| Compound | Space group | System | Method | Remark | Result |
|---|---|---|---|---|---|
| Ca4LaB3O10 | Cm | - | r²SCAN | - | minimum optical phonon frequency ω_min at the Γ point (imaginary modes negative) 21.91 cm-1; mean high-frequency relative permittivity 3.051; static refractive index n(0) averaged over directions 1.747 |
| Sr2Au3Si | R-3m, #166 | - | r²SCAN+rVV10 | - | DOS near EF (about ±0.2 eV) 0.353 states/eV per atom |
| Ca2ZrSnN4 | P2/m, #10 | at 2 GPa | GGA-PBEsol | without LO-TO splitting | maximum zone-center phonon frequency (no LO-TO splitting) 615 cm-1 |
| Zn2In3GaO8 | R-3m, #166 | - | PET-OMAD-S (machine-learned potential) | - | Hill-averaged shear modulus GH 62.98 GPa; Young's modulus (Voigt–Reuss–Hill average) 166.2 GPa; stiffness matrix element C11 244.7 GPa; stiffness matrix element C12 115.5 GPa; stiffness matrix element C13 99.46 GPa; stiffness matrix element C33 259.4 GPa |